Calculated properties

baddeleyite (zirconium oxide), F at an interstitial site neighboring Ga replacing Zr, charge -1, spin 1/2, about C1 symmetry, nucleus: O with 1 O at 2.07 Å and 3 Zr at 2.09 to 2.17 Å, 2.07 Å from the atom with the most spin by HSE06 (remark: this charge is never the stable one) => principal component of A(¹⁷O) with the smallest absolute value 4.96 MHz, principal component of A(¹⁷O) with the second-largest magnitude 5.41 MHz, ¹⁷O HFC principal value A_ii (greatest in magnitude) -172 MHz, core correction A_1c to the ¹⁷O Fermi-contact hyperfine coupling 51.2 MHz
bixbyite indium sesquioxide (Ia-3), Au replacing In, charge +1, spin 1/2, on the In site with 6 O at a mean 2.18 Å, about Ci symmetry, nucleus: O with 1 Au at 2.03 Å and 3 In at 2.22 to 2.27 Å, 2.03 Å from the atom with the most spin, mean of 4 alike by HSE06 (remark: this charge is never the stable one) => principal component of A(¹⁷O) with the smallest absolute value -2.81 MHz, principal component of A(¹⁷O) with the second-largest magnitude -2.98 MHz, ¹⁷O HFC principal value A_ii (greatest in magnitude) -17.3 MHz, core correction A_1c to the ¹⁷O Fermi-contact hyperfine coupling 3.50 MHz
HZO (Pc), Ta replacing Hf neighboring N replacing O, polar orthorhombic phase, Hf and Zr in alternate (001) planes, charge -1, spin 1/2, on the O site with 2 Hf and 2 Zr at a mean 2.19 Å, about C1 symmetry, nucleus: O with 1 Hf at 2.13 Å, 2 Zr at 2.13 to 2.19 Å and 1 Ta at 2.24 Å, 2.24 Å from the atom with the most spin by HSE06 => principal component of A(¹⁷O) with the smallest absolute value 3.23 MHz, principal component of A(¹⁷O) with the second-largest magnitude 5.21 MHz, ¹⁷O HFC principal value A_ii (greatest in magnitude) -8.45 MHz, core correction A_1c to the ¹⁷O Fermi-contact hyperfine coupling 1.93 MHz
anatase titania (I4_1/amd), vanadium replacing Ti, charge +2, spin 1/2, about C1 symmetry, nucleus: O with 2 Ti at 2.07 to 2.23 Å and 1 V at 2.09 Å, with the most spin by HSE06 (remark: a lower, rearranged state exists) => principal component of A(¹⁷O) with the smallest absolute value 77.4 MHz, principal component of A(¹⁷O) with the second-largest magnitude 79.3 MHz, ¹⁷O HFC principal value A_ii (greatest in magnitude) -311 MHz, core correction A_1c to the ¹⁷O Fermi-contact hyperfine coupling 113 MHz